tetragonal (P42/nmc) Hf0.5Zr0.5O2 with Sc on 9.38% of the cation sites and V on 9.38% of the cation sites (stress-free, one quasi-random Hf13Zr13Sc3V3O64 cell) was studied in r²SCAN+rVV10, where its effective number of nearest neighbors of V equals 4.0, its average length of bonds to V equals 1.750 Å, its effective number of nearest neighbors of O equals 2.9 and its average length of bonds to O equals 2.058 Å.